First-principles data

compound  space group  case  theory  remark  E_int of the pair (< 0 for attraction) [eV]
yttrium scandium silicide Y7ScSi8  Pmm2  pair arrangement: intermediate  HSE06  doubtful: it includes the strain energy of another functional's geometry  -0.043